Calculated properties

compound	space group	functional	heat of formation [eV per atom]
tetragonal Ba2AuBi	P4/mmm	r2SCAN+rVV10	-0.9